DFT results

Crystal & Case & Theory & Spin-up minus spin-down electron count in the atom's Voronoi cell [electrons] \\
\hline
monoclinic HfO$_2$ & lutetium-fluorine pair (LuHf–FO), charge +1, spin 1/2, on the O site with 3 Hf at a mean 2.08 Å, about C1 symmetry, nucleus: Lu with 6 O at 2.14 to 2.38 Å and 1 F at 2.22 Å, part of the defect, 2.38 Å from the atom with the most spin & PBEsol on HSE06 geometries & 0.010 \\